DFT results

the reaction CH3CCH2* → CH2CCH2* + H* on Ni/Si-terminated NiSi(111); optB88-vdW//rev-vdW-DF2 (remark: the same calculation in rev-vdW-DF2 missed its lab check); activation barrier from the adsorbed reactant 1.59 eV
the reaction Al(Me-amd)(CH3)* → Al(CH3)* + Me-amd* on Al-terminated θ-CuAl2(001), Me-amd: N,N'-dimethylacetamidinate; optB88-vdW//rev-vdW-DF2 (remark: the same calculation in rev-vdW-DF2 missed its lab check); activation barrier from the adsorbed reactant 0.59 eV
scission of SiCl$_{3}$I* into SiCl$_{3}$* and I* on the (100) face of the δ phase of Ni$_{2}$Si terminated by Ni (axes b < a < c); optB88-vdW//rev-vdW-DF2 (remark: the same calculation in rev-vdW-DF2 missed its lab check); activation barrier from the adsorbed reactant 0.41 eV; energy of the transition state relative to the gas-phase reactant -0.94 eV
the reaction Rh(C2H4)2(Cp)* → Rh(cyclo[CCHCHCHCH])(C2H4)2* + H* on Al/Rh-terminated RhAl(110); rev-vdW-DF2 (remark: this method missed its lab check); activation barrier from the adsorbed reactant 0.49 eV; energy of the transition state relative to the gas-phase reactant -0.29 eV
RuF5(a) → RuF4(a) + F(a) on the Al-terminated (100) face of RuAl; rev-vdW-DF2 (remark: this method missed its lab check; it probably has a faster way to split); activation barrier from the adsorbed reactant 0.65 eV; energy of the transition state relative to the gas-phase reactant -8.28 eV
the reaction cyclo[CH(O)CH2CH2CHCHCH2CH2CH]* → cod* + O* on Ir(211), cod: 1,5-cyclooctadiene; r2SCAN+rVV10//rev-vdW-DF2 (remark: the same calculation in rev-vdW-DF2 missed its lab check); activation barrier from the adsorbed reactant 0.99 eV
surface reaction H$_{2}$(ad) → 2 H(ad) on Ru(0001) with coadsorbed CO (9.8 nm⁻²), lateral cell area: 1.02 nm²; rev-vdW-DF2 (remark: this method missed its lab check on clean surfaces' barriers); activation barrier from the adsorbed reactant 0.12 eV; reverse activation barrier from the separately adsorbed products 0.73 eV; energy of the transition state relative to the gas-phase reactant -0.28 eV; energy of the transition state less that on the clean surface, both relative to the gas 0.21 eV
the reaction CH3OH* → CH3* + OH* on Sc/Si-terminated ScSi(010) (axes c < a < b); rev-vdW-DF2 (remark: this method missed its lab check; the program warned about an electronic state); activation barrier from the adsorbed reactant 0.84 eV